Simulation summary

1. orthorhombic RhSn10Ge4AsO32 (space group Fmmm): DFT (r2SCAN) shear modulus 104 GPa, Young modulus 269 GPa
2. trigonal Ca2Sc2O5 (space group P-3m1): r2SCAN+rVV10 shear modulus 55 GPa, Young modulus 141 GPa